HSE06-D3(BJ)//r2SCAN+rVV10 run on F/NH-terminated β-Si3N4(0001) (6.0 F/nm², 6.0 NH/nm²), etch step (*N)2(*NH)SiF + CH3F(g) → (*N)2SiF2 + *NH(CH3) (CH3F breaking the Si-N back bond (to *NH)), simulation box with 1.50 nm² in-plane area (remark: not checked against measurements; the path runs on past a lower adduct) finished: reaction energy (from the separated reactants to the product) = 2.12 eV
RPBE//r2SCAN+rVV10 run on hydroxylated bixbyite In2O3(111), OH_br density = 3.4 nm⁻² (br = bridging), reaction O-H* + O-In(OH)2* → (O)2In(OH)* + H2O (condensation; following O-H* + InMe3 → O-InMe2* + CH4 and then O-InMe2* + H2O → O-InMe(OH)* + CH4 and then O-InMe(OH)* + H2O → O-In(OH)2* + CH4; the grafted In is bonded to one O and one OH of the surface), slab model with a 1.78 nm² lateral cell (remark: not checked against measurements) finished: reaction energy (to the separated products, at the best site found) = 0.90 eV
rev-vdW-DF2//r2SCAN+rVV10 run on 4H-SiC(000-1) surface with each topmost C atom terminated by one H atom, etch step (*Si)3CH + NF2(g) → (*Si)3C• + NHF2(g) (NF2• taking H), simulation box with 0.98 nm² in-plane area (remark: not checked against measurements; on the hexagonally stacked one of this polytype's two terraces; the product is barely a minimum) finished: reaction energy (from the separated reactants to the adsorbed products, before desorption) = 0.55 eV, desorption energy of the gaseous product = 0.53 eV
optB88-vdW//rev-vdW-DF2 run on ZrBr* dissociation to Zr* + Br* on Al-terminated ZrAl3(110) (D0₂₃ structure) (remark: this method puts whole depositions too far uphill) finished: reaction energy (each species adsorbed separately) = 0.75 eV
rev-vdW-DF2 run on the reaction AlH(N(CH3)3)* → Al(N(CH3)3)* + H* on Al/Ru-terminated RuAl(110) (remark: this method puts whole depositions too far uphill) finished: reaction energy (each species adsorbed separately) = 0.02 eV
r2SCAN+rVV10//rev-vdW-DF2 run on elementary step CHCHCHCHCHC* + * → CHCCHCHCHC* + H* on Pt(111) (remark: not checked against measurements) finished: reaction energy (each species adsorbed separately) = -0.04 eV
RPBE//rev-vdW-DF2 run on reaction Ir(CH2CHCHCH2)(Cp)* → Ir(cyclo[CCHCHCHCH])(CH2CHCHCH2)* + H* on Ir(100) (remark: this method puts whole depositions too far uphill; an adsorbate's ring lies on the surface, and has nearly left its metal) finished: reaction energy (each species adsorbed separately) = -3.32 eV
PBE0-D3(BJ) on r2SCAN+rVV10 geometries run on non-crystalline HfO2, reaction Hf-O + H2S → Hf-SH + H-O of one molecule with one Hf-O bond, avg. over 3 typical bond sites (remark: the same calculation in r2SCAN+rVV10 missed its lab check on reaction energies; a learned potential made the glass; the search is unsure in glasses with a metal; many such bonds gave no path; at some sites the attacked bond doesn't fully break; at some sites it includes a lasting rearrangement of the glass) finished: reaction energy (from the free gas and the empty glass, negative if favourable) = 2.66 eV
r2SCAN+rVV10//rev-vdW-DF2 run on reaction SiFI2* → SiFI* + I* on Si-terminated ZrSi2(021) (axes c < a < b) (remark: not checked against measurements) finished: reaction energy (each species adsorbed separately) = -1.07 eV
optB88-vdW//rev-vdW-DF2 run on Mo(NH3)I2* → MoI2* + NH3* on the Mo/N-terminated β-Mo2N(001) surface (remark: this method puts whole depositions too far uphill; the program warned about an electronic state) finished: reaction energy (each species adsorbed separately) = -0.11 eV
r2SCAN on r2SCAN+rVV10 geometries run on non-crystalline InGaZnO4, reaction Zn-O + HCl → Zn-Cl + H-O of one molecule with one Zn-O bond, at one 1.97 Å bond picked for a low product, with the attacked Zn bonded to 4 O, and the leaving O to 2 Zn and 2 In at angles of 84°, 113° and 166° to the bond (remark: the same calculation in r2SCAN+rVV10 missed its lab check on reaction energies; a learned potential made the glass; other bonds change too; the search is unsure in glasses with a metal; the molecule falls apart with no barrier; the attacked bond doesn't fully break) finished: reaction energy (from the free gas and the empty glass, negative if favourable) = -0.73 eV
RPBE//rev-vdW-DF2 run on dissociation step H2(a) → 2 H(a) over Ru(0001) with an adlayer of 9.8 NH per nm², slab area 1.02 × 10⁻¹⁴ cm² per cell (remark: not checked against measurements) finished: reaction energy (each species adsorbed separately) = 0.06 eV
rev-vdW-DF2//r2SCAN+rVV10 run on rutile-structured SnO2 (110) surface without adsorbates, etch step *OH + *OH → *O + H2O(g) (H2O forming from OH and a neighbouring OH; once the site has reacted with 2 HCl), simulation box with 1.29 nm² in-plane area (remark: not checked against measurements; sensitive to the slab's thickness; the initial surface may have a lower form) finished: reaction energy (to the separated products) = 3.20 eV, reaction energy (to the adsorbed products, before desorption) = 1.45 eV
RPBE//rev-vdW-DF2 run on surface reaction CH2CCHC(a) → CHCCHC(a) + H(a) on the Si termination of HfSi(210) (unit cell axes b < c < a) (remark: not checked against measurements) finished: reaction energy (each species adsorbed separately) = 0.74 eV
RPBE//rev-vdW-DF2 run on splitting of surface-bound C2H5 into surface-bound CH3CH and one hydrogen adatom on the silicon/titanium-terminated (131) face of C54 TiSi2 (a-axis shortest, c-axis longest) (remark: not checked against measurements) finished: reaction energy (each species adsorbed separately) = 0.14 eV
optB88-vdW//rev-vdW-DF2 run on reaction W(CH3)6* + O* → W(CH2)(CH3)5* + OH* on the W(110) surface (remark: this method puts whole depositions too far uphill) finished: reaction energy (each species adsorbed separately) = -1.46 eV
r2SCAN+rVV10//rev-vdW-DF2 run on dissociation step *CNH2 → *NH2 + *C on the Al-terminated (100) facet of NiAl (remark: not checked against measurements) finished: reaction energy (each species adsorbed separately) = -2.25 eV
RPBE//r2SCAN+rVV10 run on hydroxyl-terminated hexagonal La2O3(0001) with a surface OH density of 10.0 nm⁻², reaction O-H* + O-ZrCl3* → (O)2ZrCl2* + HCl (later ligand exchange; following O-H* + ZrCl4 → O-ZrCl3* + HCl; the grafted Zr is bonded to one O and two OH of the surface), slab model with a 1.20 nm² lateral cell (remark: not checked against measurements) finished: reaction energy (to the separated products, at the best site found) = 1.20 eV
RPBE//rev-vdW-DF2 run on reaction H2* → 2 H* on Ni-terminated δ-Ni2Si(100) (axes b < a < c) precovered with 2.9 PF3 per nm², slab area 1.05 × 10⁻¹⁴ cm² per cell (remark: not checked against measurements) finished: reaction energy (each species adsorbed separately) = -0.10 eV
rev-vdW-DF2//r2SCAN+rVV10 run on fluorine-passivated Si(100)-2×1 surface with one fluorine atom on each dimer atom, etch step (*Si)2CF2 → the surface without it + CF2(g) (CF2 leaving; once the site has reacted with 1 F2; C in place of the reacting Si atom), simulation box with 1.18 nm² in-plane area (remark: r2SCAN+rVV10 missed its lab check on desorption) finished: reaction energy (to the separated products) = 3.24 eV
rev-vdW-DF2 run on the reaction Si2H6* → SiH3SiH2* + H* on Si-terminated NiSi2(111) precovered with 9.5 Cl per nm², 1.15 nm² cell (remark: not checked against measurements; the surface itself rearranges; the layer rearranges into a higher form than its reference, and a lower one may exist) finished: reaction energy (each species adsorbed separately) = 0.59 eV
rev-vdW-DF2 run on *Al(CH3)3Cl → *Al(CH3)2Cl + *CH3 on the Al-terminated (10-11) facet of Ni2Al3 (remark: this method puts whole depositions too far uphill) finished: reaction energy (each species adsorbed separately) = -0.83 eV
PBE0-D3(BJ) on r2SCAN+rVV10 geometries run on amorphous Zn2SiO4, reaction Si-O + HCl → Si-Cl + H-O of one molecule with one Si-O bond, at one 1.66 Å bond picked for a low transition state and for a low product, with the attacked Si bonded to 4 O, and the leaving O to 1 Si and 2 Zn at angles of 125° and 130° to the bond (remark: the same calculation in r2SCAN+rVV10 missed its lab check on reaction energies; a learned potential made the glass; other bonds change too; the search is unsure in glasses with a metal; the molecule splits at another bond first) finished: reaction energy (from the free gas and the empty glass, negative if favourable) = -0.37 eV
r2SCAN+rVV10//rev-vdW-DF2 run on the reaction SiH3CH3* → SiH2CH3* + H* on Ni/Si-terminated NiSi(111) precovered with 5.2 CH3 per nm², 1.16 nm² cell (remark: not checked against measurements) finished: reaction energy (each species adsorbed separately) = -0.29 eV